Computed values

Task: estimate the PBEsol result for a single Co adatom on Ru(0001) with In in a quarter of its top layer (remark: not checked against measurements; the added element's arrangement is assumed).
Answer: Ed (hopping, easiest direction) 1.135 eV and adatom–substrate atom exchange barrier 1.704 eV

Q: What does r2SCAN+rVV10 give for an isolated P adatom on Cu(111) (remark: this method missed its lab check on barriers)?
A: The Ed (hopping, easiest direction) is 0.074 eV.

Task: estimate the r2SCAN+rVV10 result for a single Ru atom adsorbed on a pseudomorphic W bilayer on Mo(110) (remark: not checked against measurements; the added element's arrangement is assumed).
Answer: Ed (hopping, easiest direction) 0.870 eV

Task: estimate the RPBE result for a single Mo adatom on the Co(0001) surface whose outermost layer is one-quarter Pt (remark: not checked against measurements; functionals disagree on its spin; the added element's arrangement is assumed).
Answer: Ed (hopping, easiest direction) 0.678 eV and adatom–substrate atom exchange barrier 1.232 eV